[r²SCAN+U] FeF₃ in No. 136: shear modulus G = 21 GPa, Young modulus = 55 GPa
[DFT-r2SCAN] Li₄CaSeI₄ in No. 156: shear modulus G = 6 GPa, Young modulus = 15 GPa
[DFT-r2SCAN] Ti₃Cr₃GeSiSb in No. 174: shear modulus G = 83 GPa, Young modulus = 203 GPa
[DFT-r2SCAN] LaNb₈O₁₄ in No. 55: shear modulus G = 106 GPa, Young modulus = 271 GPa
[r²SCAN+U] Fe₃O₄ in No. 76: shear modulus G = 68 GPa, Young modulus = 183 GPa; vs measured: Fe3O4 (cubic, Fd-3m): Young's modulus 230 GPa (polycrystal, 293 K); Fe3O4 (magnetite, inverse spinel, Fd-3m): shear modulus 60.3 GPa (single crystal, VRH average from single-crystal constants, GHz ultrasonic interferometry)
[r²SCAN+U+rVV10] Tutton salt Tl₂Mn(SO₄)₂·6H₂O: shear modulus G = 9 GPa, Young modulus = 25 GPa
[DFT-r2SCAN] MnCoNi₂Be₂ in No. 99: shear modulus G = 107 GPa, Young modulus = 265 GPa
[DFT-r2SCAN] Ba4Mn2Ta2O11F in P42/mmc: shear modulus G = 82 GPa, Young modulus = 207 GPa
[DFT-r2SCAN] MgB₂C₆ in No. 14: shear modulus G = 99 GPa, Young modulus = 241 GPa
[DFT-r2SCAN] LiSi₂N₃ in No. 9: shear modulus G = 128 GPa, Young modulus = 311 GPa
[DFT-r2SCAN] LiAl2O3F in R-3m: shear modulus G = 87.9 GPa, Young modulus = 219 GPa
[DFT-r2SCAN] Be₄CN₄ in No. 215: shear modulus G = 227 GPa, Young modulus = 528 GPa
[DFT-r2SCAN] Ce₂Mn₃CoB₁₂ in No. 25: shear modulus G = 187.7 GPa, Young modulus = 436 GPa
[DFT-r2SCAN] Mn₃Ir in No. 63: shear modulus G = 76 GPa, Young modulus = 194 GPa
[r²SCAN+U] CdNi₂O₄ in No. 141: shear modulus G = 42 GPa, Young modulus = 115 GPa
[DFT-r2SCAN] FeGa₂Al₆ in No. 189: shear modulus G = 48 GPa, Young modulus = 123 GPa
[DFT-r2SCAN] Ti₈C in No. 225: shear modulus G = 53 GPa, Young modulus = 138 GPa
[DFT-r2SCAN] RuReO4 in P21: shear modulus G = 108 GPa, Young modulus = 285 GPa
[DFT-r2SCAN] Ba₄TiIr₂O₁₂ in No. 186: shear modulus G = 38 GPa, Young modulus = 100 GPa
[DFT-r2SCAN] LiY₂Cr₃O₆(CO₃)₂ in No. 2: shear modulus G = 47 GPa, Young modulus = 117 GPa
[r²SCAN+rVV10] InSnAs in No. 164: shear modulus G = 25 GPa, Young modulus = 64 GPa
[r²SCAN+U] Zn₂V₄O₉ in No. 2: shear modulus G = 80 GPa, Young modulus = 213 GPa
[r²SCAN+rVV10] Hg₄Se₃IF in No. 215: shear modulus G = 10 GPa, Young modulus = 29 GPa
[DFT-r2SCAN] TaMn₂Fe₆ in No. 36: shear modulus G = 87 GPa, Young modulus = 218 GPa